Computed values

Al3PAs2 (space group P63mc) by LAK => harmonic average of the effective mass of holes over crystal directions 0.375 m_e
LiVN$_{2}$ (space group I-42d) by GGA-PBEsol => harmonic average of the effective mass of holes over crystal directions 1.309 m_e, Hill shear modulus 49.60 GPa, Young's modulus E in the Hill approximation 125.5 GPa, C11 139.9 GPa, C12 42.45 GPa
ordered Mg$_{0.4}$Zn$_{0.6}$O (space group I-4m2) by mBJ => harmonic average of the effective mass of holes over crystal directions 1.769 m_e
As2Sb2SeSTe4 (space group P2/m) by MGGAC => harmonic average of the effective mass of holes over crystal directions 0.180 m_e
Al$_{3}$As$_{2}$N (space group Cmc2$_{1}$) by GGA-PBEsol => harmonic average of the effective mass of holes over crystal directions 0.493 m_e, Hill shear modulus 50.45 GPa, Young's modulus E in the Hill approximation 129.9 GPa, ω$_{max}$(Γ) of the simulation cell 619.1 cm-1, enthalpy of mixing ΔH$_{mix}$ from the P63mc end members AlN and AlAs 120.5 meV/atom, ν$_{H}$ 0.287
GaTaO$_{4}$ (space group F-43m) by r2SCAN+D3(BJ) (remark: doubtful) => harmonic average of the effective mass of holes over crystal directions 3.532 m_e
YGaAl$_{2}$N$_{4}$ (space group Cm) by DFT-LDA => harmonic average of the effective mass of holes over crystal directions 1.724 m_e
Mg$_{4}$SO$_{3}$ (space group Amm2) by GGA-PBEsol (remark: doubtful) => harmonic average of the effective mass of holes over crystal directions 0.732 m_e
Rb2MgICl3 (space group Immm) by AK13 => harmonic average of the effective mass of holes over crystal directions 1.829 m_e
AgTlTe (space group Cmcm) by WC (remark: doubtful: the gap is so narrow that the bands may be inverted) => harmonic average of the effective mass of holes over crystal directions 0.380 m_e
SrLaLiSSe2 (space group Cmcm) by r2SCAN meta-GGA => harmonic average of the effective mass of holes over crystal directions 0.792 m_e
NaIH$_{6}$ (space group R-3m) by PBEsol+SOC => harmonic average of the effective mass of holes over crystal directions 0.506 m_e
Sc$_{2}$Br$_{4}$ICl (space group Cm) by r2SCAN+D3(BJ) => harmonic average of the effective mass of holes over crystal directions 1.237 m_e, ω$_{max}$(Γ) of the simulation cell 310.3 cm-1, enthalpy of mixing ΔH$_{mix}$ from the C2/m end members ScBr$_{2}$I and ScBr$_{2}$Cl 3.521 meV/atom
Ga$_{4}$SnAs$_{2}$Se (space group I-42m) by mBJ (remark: doubtful) => harmonic average of the effective mass of holes over crystal directions 0.211 m_e
ZnGa$_{2}$S$_{2}$Te$_{2}$ (space group C2) by DFT-LDA => harmonic average of the effective mass of holes over crystal directions 0.215 m_e, Hill shear modulus 25.99 GPa, Young's modulus E in the Hill approximation 65.75 GPa, ν$_{H}$ 0.265, longitudinal acoustic velocity (polycrystalline average) 4.004 km/s
Fr$_{2}$NbOF$_{5}$ (space group I4mm) by r2SCAN+rVV10 (remark: doubtful) => harmonic average of the effective mass of holes over crystal directions 2.779 m_e
MgCd$_{3}$S$_{2}$TeSe (space group Cm) by r2SCAN+D4 => harmonic average of the effective mass of holes over crystal directions 0.390 m_e, ω$_{max}$(Γ) of the simulation cell 327.7 cm-1
Hf$_{2}$N$_{2}$S (space group I4/mmm) by GGA-PBEsol => harmonic average of the effective mass of holes over crystal directions 0.649 m_e, Hill shear modulus 30.60 GPa, Young's modulus E in the Hill approximation 85.32 GPa, C11 171.8 GPa, C12 109.8 GPa
CsCd$_{4}$P$_{3}$ (space group P4/mmm) by TASK => harmonic average of the effective mass of holes over crystal directions 0.392 m_e
Sr3GeO (space group Imma) by HSE06 hybrid DFT => harmonic average of the effective mass of holes over crystal directions 0.124 m_e
Al2TeSeAt2 (space group P-1) by DFT-LDA (remark: doubtful) => harmonic average of the effective mass of holes over crystal directions 0.463 m_e
LiTaOsGe (space group F-43m) by GGA-PBEsol => harmonic average of the effective mass of holes over crystal directions 0.477 m_e, Hill shear modulus 89.93 GPa, Young's modulus E in the Hill approximation 235.2 GPa, C11 271.3 GPa, C12 170.0 GPa
MgCdSi$_{2}$P$_{4}$ (space group I-4) by r2SCAN meta-GGA => harmonic average of the effective mass of holes over crystal directions 0.367 m_e, ω$_{max}$(Γ) of the simulation cell 479.4 cm-1, enthalpy of mixing ΔH$_{mix}$ from the I-42d end members CdSiP$_{2}$ and MgSiP$_{2}$ -2.075 meV/atom
CuGa$_{3}$P$_{2}$Se$_{2}$ (space group P-4m2) by GGA-PBEsol => harmonic average of the effective mass of holes over crystal directions 0.192 m_e, Hill shear modulus 39.34 GPa, Young's modulus E in the Hill approximation 100.9 GPa, C11 138.5 GPa, C12 33.74 GPa
LaZrTaO$_{6}$ (space group P-31c) by GGA-PBEsol (remark: doubtful) => harmonic average of the effective mass of holes over crystal directions 1.886 m_e
Al$_{3}$In$_{3}$SbAs$_{5}$ (space group Cm) by BEEF-vdW (remark: doubtful: the gap is so narrow that the bands may be inverted) => harmonic average of the effective mass of holes over crystal directions 0.095 m_e
RbPbIrH$_{6}$ (space group P3m1) by mBJ (remark: doubtful) => harmonic average of the effective mass of holes over crystal directions 4.572 m_e
Ca$_{2}$Zn$_{2}$S$_{3}$Se (space group Pm) by GGA-PBEsol => harmonic average of the effective mass of holes over crystal directions 0.539 m_e, Hill shear modulus 14.77 GPa, Young's modulus E in the Hill approximation 40.51 GPa, ν$_{H}$ 0.372, longitudinal acoustic velocity (polycrystalline average) 4.642 km/s
AgHgPTe$_{4}$ (space group Pc) by r2SCAN+D3(BJ)-ATM => harmonic average of the effective mass of holes over crystal directions 0.206 m_e
CdMg$_{2}$Zn$_{2}$STe$_{4}$ (space group Cm) by DFT-LDA => harmonic average of the effective mass of holes over crystal directions 0.253 m_e
ZrTeS4 (space group C2/m) by OFR2 => harmonic average of the effective mass of holes over crystal directions 0.303 m_e
Mg$_{2}$Zn$_{3}$S$_{4}$Se (space group R3m) by AK13 => harmonic average of the effective mass of holes over crystal directions 0.584 m_e